Computed values

Crystal  Case  Method  Remark  Core-level Si 2p3/2 binding energy (from the vacuum level of the adsorbate-free surface, calibrated to one measured line) [eV]
InGaZnO4 (amorphous, 6.9 surface OH per nm²)  Si atom (in a molecule with no bond to the surface; bonded to N and 3 C) of intact adsorbed SiMe3(NMe2), coverage = 0.86/nm2  r2SCAN ΔSCF on r2SCAN+rVV10 geometries  its lab check passed, but had no case like this; one small patch, and a learned potential made the glass; the surface is metastable, as it has a lower form  105.40